crystal	system	theory	ground-state partial charge on germanium from Bader analysis [e]	Bader charge difference Δq of Ge (defective minus pristine crystal) [e]
Ge	substitutional As neighboring substitutional Si, at the measured lattice, charge +1, atom: Ge with 3 Ge at 2.45 to 2.46 Å and 1 As at 2.50 Å, 2.5 Å from the defect	r2SCAN meta-GGA	0.11	0.11